Within PBE, Ru2TaTi (Fm-3m) is found to have a heat of formation of -0.54 eV per atom.
CoAgF3 (R-3c) was studied in r²SCAN+U, where its atomic volume equals 12.5 Å³/atom.
CdRh (Pm-3m) was studied in r²SCAN, where its density equals 10.99 g/cc, its signed distance to the hull of all other phases (positive above) equals 36 meV/atom, its atomisation energy per atom equals 3.37 eV per atom and its total DOS at the Fermi energy equals 0.59 per eV per atom.
Within r²SCAN+rVV10, CuLa2RbS6 (Imm2) is found to have a heat of formation of -1.58 eV per atom.
Within r²SCAN, YAgS2 (P212121) is found to have an atomic volume of 22.2 Å³/atom.
Within PBE, Gd7P3Se6 (P-31m) is found to have a density of 6.25 g/cc, a signed distance to the hull of all other phases (positive above) of 11 meV/atom and an atomisation energy per atom of 5.03 eV per atom.
Al4Ru5Ce (R-3m) was studied in r²SCAN, where its heat of formation equals -0.63 eV per atom.
Pb2IrLu5 (Ima2) was studied in r²SCAN, where its total magnetic moment per atom equals 0.00 μ_B/atom.
Within r²SCAN with independent particles and HSE06's gap, where absorption reaches 1 per μm, CdHg2O2 (C2/m) (gap: HSE06, wavelength: 589, thickness: 500) (remark: by direct transitions alone, 0.56 eV above the indirect gap) is found to have a photon energy at which the absorption coefficient reaches 1 μm⁻¹ of 2.20 eV.
PdScY (Pnma) was studied in r²SCAN, where its net Bader charge of palladium equals -2.82 e.
PdCoFe2N (Pmma) was studied in r²SCAN, where its heat of formation equals -0.13 eV per atom.
Ir4Mg5Tm (P4/m) was studied in r²SCAN, where its atomic volume equals 16.5 Å³/atom.
VF2 (P4_2/mnm) was studied in G0W0@HSE06, where its minimum spin-conserving direct band gap (HSE06+G0W0) equals 5.65 eV, its spin splitting of the conduction band edge (HSE06+G0W0) equals 0.00 eV, its G₀W₀(HSE06) fundamental gap equals 5.62 eV and its splitting between majority- and minority-spin valence band edges in HSE06-based G0W0 equals 0.00 eV.
Within HSE06, MgB2O4 (I-4) is found to have an atomic volume of 8.2 Å³/atom.
Within r²SCAN+U, CaMo2O4 (Fd-3m) is found to have a total magnetic moment per atom of 0.00 μ_B/atom.
Within r²SCAN, ThNaKF6 (P-3) is found to have a shear modulus G of 19.7 GPa and an elastic modulus of 52 GPa.